| Compound | System | Functional | Remark | Result |
|---|---|---|---|---|
| the aqueous equilibrium [Ag(NH2OH)(H2O)2]⁺ ⇌ [Ag(NH2OH)(OH)] + H2O + H⁺ | ligand, in any protonation state: hydroxylamine | PBE0-D3(BJ)/SMD//B3LYP-D4 with 12 explicit outer waters | the same calculation in ωB97M-V/SMD missed its lab check; the method's mean absolute error on like measurements is 2.2 log units | negative base-10 logarithm of the acid dissociation constant at 25 °C 8.0 |
| reaction [NiCl(H2O)5]⁺(aq) ⇌ [NiCl(OH)(H2O)4](aq) + H⁺(aq) | - | PBE0-D3(BJ)/SMD//B3LYP-D4 with no outer waters and a literature proton hydration energy | the same calculation in ωB97M-V/SMD missed its lab check; the method's mean absolute error on like measurements is 4.1 log units | negative base-10 logarithm of the acid dissociation constant at 25 °C 13.9 |
| reaction [Al(C4H4O6)(H2O)4]⁺ ⇌ [Al(C4H3O6)(H2O)3] + H2O + H⁺ in aqueous solution | ligand, in any protonation state: L-tartrate | ωB97M-V/SMD//B3LYP-D4 with 12 explicit outer waters plus a DLPNO-CCSD(T) correction found without them | the same calculation in ωB97M-V/SMD missed its lab check; the method's mean absolute error on like measurements is 1.9 log units | negative base-10 logarithm of the acid dissociation constant at 25 °C 3.0 |
| acid dissociation [YF4(H2O)3]⁻ ⇌ [YF4(OH)(H2O)2]²⁻ + H⁺ in aqueous solution | - | ωB97M-V/C-PCM//B3LYP-D4 with no outer waters and a literature proton hydration energy | the same calculation in ωB97M-V/SMD missed its lab check | negative base-10 logarithm of the acid dissociation constant at 25 °C 15.4 |
| ionization of [WO2F(OH)(H2O)2] in water to its conjugate base [WO2F(OH)2(H2O)]⁻ and H⁺ | - | PBE0-D3(BJ)/SMD//B3LYP-D4 with 12 explicit outer waters | the same calculation in ωB97M-V/SMD missed its lab check; the method's mean absolute error on like measurements is 2.2 log units | negative base-10 logarithm of the acid dissociation constant at 25 °C 0.1 |
| [Si(C3H2O4)(OH)3]⁻ + H2O = [Si(C3H2O4)(OH)4]²⁻ + H⁺ (aqueous) | ligand, in any protonation state: malonate | r2SCAN-D4/SMD//B3LYP-D4 with 12 explicit outer waters | the same calculation in ωB97M-V/SMD missed its lab check; the method's mean absolute error on like measurements is 2.6 log units; a species often fell apart among outer waters | negative base-10 logarithm of the acid dissociation constant at 25 °C 8.3 |
| the aqueous equilibrium [Co(HO2)(H2O)5]²⁺ ⇌ [Co(O2)(H2O)5]⁺ + H⁺ | ligand, in any protonation state: peroxide | PBE0-D3(BJ)/SMD//B3LYP-D4 with no outer waters and a literature proton hydration energy | the same calculation in ωB97M-V/SMD missed its lab check; the method's mean absolute error on like measurements is 4.1 log units; a ligand is largely a radical, so the oxidation state is only formal | negative base-10 logarithm of the acid dissociation constant at 25 °C -2.0 |
| acid dissociation [AsO2(HO2)(OH)]⁻ ⇌ [AsO3(HO2)]²⁻ + H⁺ in aqueous solution | ligand, in any protonation state: peroxide | r2SCAN-D4/SMD//B3LYP-D4 with 12 explicit outer waters | the same calculation in ωB97M-V/SMD missed its lab check; the method's mean absolute error on like measurements is 2.6 log units | negative base-10 logarithm of the acid dissociation constant at 25 °C 5.9 |
| the aqueous equilibrium [NbO(C3H2O4)(OH)(H2O)2] ⇌ [NbO(C3H2O4)(OH)2(H2O)]⁻ + H⁺ | ligand, in any protonation state: malonate | r2SCAN-D4/SMD//B3LYP-D4 with no outer waters and a literature proton hydration energy | the same calculation in ωB97M-V/SMD missed its lab check; the method's mean absolute error on like measurements is 4.0 log units | negative base-10 logarithm of the acid dissociation constant at 25 °C -1.6 |
| proton dissociation step [Pd(C3H4N2)(H2O)3]^2+ <=> [Pd(C3H4N2)(OH)(H2O)2]^+ + H^+ in water | ligand, in any protonation state: pyrazole | ωB97M-V/SMD//B3LYP-D4 with no outer waters and a literature proton hydration energy | this method missed its lab check; the method's mean absolute error on like measurements is 4.1 log units | negative base-10 logarithm of the acid dissociation constant at 25 °C -1.9; standard Gibbs energy of reaction (Δ_rG°) at 25 °C -11.0 kJ/mol |
| the aqueous equilibrium [Ru(OH)(H2O)5]⁺ ⇌ [Ru(OH)2(H2O)4] + H⁺ | - | r2SCAN-D4/SMD//B3LYP-D4 with no outer waters and a literature proton hydration energy | the same calculation in ωB97M-V/SMD missed its lab check; the method's mean absolute error on like measurements is 4.0 log units | negative base-10 logarithm of the acid dissociation constant at 25 °C 12.3 |
| formation of [Hf(C2H3O2)(OH)4(H2O)]⁻ from aqueous [Hf(C2H3O2)(OH)3(H2O)3] with release of H2O and H⁺ | ligand, in any protonation state: acetate | PBE0-D3(BJ)/SMD//B3LYP-D4 with 12 explicit outer waters | the same calculation in ωB97M-V/SMD missed its lab check; the method's mean absolute error on like measurements is 2.2 log units | negative base-10 logarithm of the acid dissociation constant at 25 °C 3.6 |